First-principles data

With DFT-PBEsol, we obtain for AlB<sub>4</sub>Sb<sub>3</sub>As<sub>2</sub> in #160 a formation energy of 0.34 eV per atom.
With DFT-PBEsol, we obtain for Pt<sub>6</sub>CrW in #25 a formation energy of -0.24 eV per atom.
With PET-OMat-S (machine-learned potential), we obtain for Ba<sub>2</sub>AsH in #129 a formation energy of -0.84 eV per atom.
Calculations on Ga<sub>2</sub>InTe<sub>3</sub> in #12 with rev-vdW-DF2 yield a formation energy of -0.30 eV per atom.
With DFT-PBEsol, we obtain for CdMgO<sub>2</sub> in #129 a formation energy of -1.84 eV per atom.
With DFT (r2SCAN), we obtain for Mg<sub>6</sub>Ba<sub>2</sub>Si<sub>2</sub>Ge in #46 a formation energy of -0.32 eV per atom.
With PET-OMat-S (machine-learned potential), we obtain for Ni<sub>12</sub>Pt<sub>3</sub>Mn in #123 a formation energy of -0.08 eV per atom.
Calculations on stannite SnHgCu<sub>2</sub>Te<sub>4</sub> with DFT (r2SCAN) yield a formation energy of -0.19 eV per atom.